DFT results

## tetragonal ordered MgTe0.8S0.2 (space group No. 119)
r2SCAN+rVV10 results
remark: without LO-TO splitting
highest zone-center phonon: 318 cm⁻¹